First-principles data

tetragonal Ca4AsPO in No. 107, hole-type charge carriers
functional: r²SCAN + spin-orbit coupling
maximum PF/τ at 300 K with a Seebeck coefficient of at least 100 μV/K in magnitude: 6.8 ×10¹⁰ W/(m K² s)